compound, space group, method, remark, bulk/shear modulus ratio, longitudinal sound velocity [km s⁻¹], transverse speed of sound [km s⁻¹], average acoustic velocity [km s⁻¹], TD [K], minimal lattice thermal conductivity (k_min) [W/(m·K)]
Co3TiSc2, "Cmmm, #65", DFT-r2SCAN, "metallic, and in good metals electrons carry most of the heat", 1.57, 6.08, 3.57, 3.96, 481, 1.2
Mg5BaSi3, "Cmcm, #63", DFT-r2SCAN, -, 1.44, 5.94, 3.57, 3.95, 412, 0.90
Ga2CuRh4Sc, "P4/mmm, #123", DFT-r2SCAN, "metallic, and in good metals electrons carry most of the heat", 2.32, 5.61, 2.94, 3.28, 407, 1.1
Er2Mo3O10(SeO3)2·H2O, P21/m, DFT-r2SCAN, -, 1.97, 5.07, 2.79, 3.11, 395, 1.1